{"formula": "triclinic PdRuMoO6", "sg": "P-1, triclinic", "xc": "DFT (r2SCAN)", "formation energy per atom [eV per atom]": -1.4}
{"formula": "tetragonal CsInO2", "sg": "I-42d, tetragonal", "xc": "DFT (r2SCAN)", "formation energy per atom [eV per atom]": -1.7}
{"formula": "tetragonal Nb3InBi", "sg": "P4/nmm, tetragonal", "xc": "r²SCAN+rVV10", "formation energy per atom [eV per atom]": -0.1}
{"formula": "monoclinic ZrO2", "xc": "DFT (r2SCAN)", "formation energy per atom [eV per atom]": -3.7, "experiment": "formation enthalpy = -1100.6 kJ/mol (monoclinic, 298 K)"}